{"compound": "CuFeO(PO4)", "space_group": "C2/c", "method": "DFT-r2SCAN", "theoretical min. direct gap [eV]": 1.31}